Computed values

Task: estimate the r2SCAN meta-GGA result for Ca3Pd6Al2 (Im-3m).
Answer: volume 19.5 Å³ per atom

Q: What does r2SCAN+U give for monoclinic TlMo$_3$O$_8$ (C2/m)?
A: The volume is 18.3 Å³ per atom.